Al6Ag2CoRu in No. 156, biaxially strained by -3.6% in the (10-10) plane / r²SCAN+rVV10+SOC / DOS within ~0.2 eV of EF: 0.338 states/eV per atom / elastic strain energy: 34.63 meV atom⁻¹ / average in-plane stress (tensile positive): -10.13 GPa
Al3Ru2Nb in No. 123 / r2SCAN / DOS within ~0.2 eV of EF: 0.665 states/eV per atom
CoPSe in P213 / r2SCAN / theoretical density: 6.457 g/cm^3 / average nearest-neighbour interatomic distance: 2.279 Å / length of lattice vector a: 5.580 Å / average distance from the Se site to its 4 nearest neighbors: 2.362 Å; vs measured: CoPSe (pyrite type, high-pressure modification, Pa-3): density 6.29 g/cm³ (298 K, X-ray density)
RhCo in R-3m / PBEsol / total magnetic moment per atom: 1.05 Bohr magnetons per atom
WRuIr2O8 in Cmm2, +2% uniaxial strain along [100] / PBEsol / DOS within ~0.4 eV of EF: 0.483 states/eV per atom
CdHf in No. 129 / r2SCAN / bulk elastic modulus: 88 GPa
NaK2GeOF5 in No. 107 / PBEsol / calculated bandgap energy: 3.34 eV
HgFeLa2O6 in No. 146, ordered R3 structure with 43% unlike-atom pairs / PBEsol (remark: doubtful) / total magnetic moment per atom: 0.20 Bohr magnetons per atom
Co4RhTa in No. 216 / optB88-vdW / DOS within ~0.2 eV of EF: 1.669 states/eV per atom / spin polarisation in the vicinity of the Fermi level: -63.66 % / largest local magnetic moment (spin contribution): 1.314 μ_B
NiPdPt2Co2 in No. 99, biaxially strained by +1.5% in the (001) plane / PBEsol+DMFT / calculated bandgap energy: 0.00 eV
zircon-type YbAsO4, ε_[001] = -1.5%, uniaxial / MS0 / effective mass of electrons: 0.42 m_0
As2TeO6 in Cmce / MACE-MPA-0+D3(BJ) (machine-learned potential) / formation energy per atom: -1.22 eV per atom
LuY3S4Te2 in No. 2, ordered P-1 structure with 43% unlike-atom pairs / PBEsol / formation energy per atom: -1.86 eV per atom
NbNi2Rh3Al2 in P3m1 / vdW-DF-cx / DOS within ~0.2 eV of EF: 0.710 states/eV per atom
VCs3O4 in No. 44 / PBEsol / volume: 23.3 A^3/atom
ordered In0.625Ga0.375Se in No. 156, ε_[11-20] = +2%, uniaxial / r²SCAN+D3(BJ) / mean transverse normal strain: -0.514 %